DFT (PBEsol) run on YSc2InN4 [I-4m2, No. 119] finished: mean electron effective mass = 0.28 electron masses
DFT (PBE) run on CuGaSiO4 [Cc], +1% biaxial strain in the (001) plane, other dimensions held finished: mean electron effective mass = 1.46 electron masses